Ba3MgPt2O9 (space group P63/mmc), at 600 K
functional: r2SCAN
cubic force at classical thermal amplitudes (% of harmonic): 23
4ph percentage of the scattering rate of heat-carrying modes: 16
off-diagonal contribution to lattice thermal conductivity in percent: 22

gallium tin oxide (Ga4SnO7) (space group Pmn21, orthorhombic), at 600 K
functional: r2SCAN
cubic force at classical thermal amplitudes (% of harmonic): 24
4ph percentage of the scattering rate of heat-carrying modes: 32
off-diagonal contribution to lattice thermal conductivity in percent: 25